Computed values

DFT-PBEsol predicts that Hf2Pb2C (R-3m, #166) has a density of 12.65 g/cm³, a mean distance to the nearest neighbour of 2.639 Å, a lattice constant a of 3.313 Å, a lattice constant c of 32.43 Å and a mean distance from the Pb site to its 10 nearest neighbours of 3.273 Å.
HSE12 predicts that MgTiZnGa (Pmmm) has a calculated band gap of 0.00 eV.
PBEsol+DMFT gives Co2AlSn2 (P-3m1, #164) a largest lasting moment of a d shell in the paramagnet of 0.074 μB, a largest instantaneous moment of a d shell of 1.322 μB and a mass enhancement of the quasiparticles of 1.286.
r²SCAN+rVV10 predicts that Ga2SeTe2 (R3m, #160) (fixed Sb2SeTe2 cell) has a mean distance to the nearest neighbour of 2.781 Å and a mean distance from the Ga site to its 6 nearest neighbours of 2.871 Å.